ordered In₀.₅Al₀.₂₅Ga₀.₂₅Se [Cm, #8]
functional: DFT-HSE06
energy of mixing from InAlSe2 and InGaSe2 in the Cm structure: 0.885 meV/atom
hole mass (harmonic mean over directions): 0.393 m_e